DFT results

LDA gives nitrogen-deficient layered hexagonal AlN (no buckling allowed) with Be at a cation fraction of 6.25% compensated by vacancies at 2.08% of the nitrogen positions (σ = 0, single SQS configuration, Al45Be3N47) (remark: the same calculation in HSE06 missed its lab check) a calculated E_gap (counting any defect levels) of 1.43 eV.
HSE06 on r²SCAN+rVV10 geometries gives TiO2 with a rutile-type crystal structure (film orientation: (110), biaxial strain: -0.5%, space group: Imma, No. 74) (remark: not checked against measurements; its symmetry isn't settled) a calculated E_gap of 3.42 eV.
HSE06 predicts that niobium and nitrogen co-doped monoclinic Hf0.5Zr0.5O2 (P21/c) with cation-site and anion-site dopant fractions of 12.5% and 6.25% respectively (σ = 0, single SQS configuration, Hf14Zr14Nb4O60N4) (remark: not checked against measurements) has a calculated E_gap (counting any defect levels) of 4.13 eV.
r²SCAN+rVV10 predicts that Er-doped rocksalt GaN with 8.33% of the cation sites substituted (σ = 0, single SQS configuration, Ga44Er4N48) (remark: the same calculation in HSE06 missed its lab check; 4f levels left out) has a calculated E_gap (counting any defect levels) of 1.12 eV.
HSE06 on r²SCAN+rVV10 geometries gives In-doped wurtzite AlN with In on 16.7% of cation sites, confined to alternate (0001) planes (lowest unconstrained ferroelectric switching pathway identified for 48 f.u., Al40In8N48 supercell, zero external stress) a calculated E_gap (at the transition state) of 3.65 eV.
HSE06 on r²SCAN+rVV10 geometries gives HfO2 (Pca2₁) doped with Ce at 6.25% of the cation sublattice (stress-free, one Hf30Ce2O64 SQS, most favourable unconstrained ferroelectric reversal path identified in a cell of 32 f.u.) a calculated E_gap (at the transition state) of 3.91 eV.
PBEsol predicts that Ga,Sc-codoped polar orthorhombic (Pca2_1) Hf0.5Zr0.5O2 with Ga on 6.25% and Sc on 6.25% of the cation sites and compensating vacancies on 3.12% of the O sites (σ = 0, single SQS configuration, Hf14Zr14Ga2Sc2O62) (remark: not checked against measurements; a more distorted form of the stress-free polar phase is lower) has a calculated E_gap (counting any defect levels) of 3.71 eV.
r²SCAN+rVV10 gives layered hexagonal GaN alloyed with Y (33.3% of the cation sublattice), flat layers imposed (lattice-matched in plane to wurtzite (0001), biaxially strained by 0%, one SQS supercell (Ga32Y16N48)) (remark: the same calculation in HSE06 missed its lab check) a calculated E_gap (counting any defect levels) of 1.84 eV.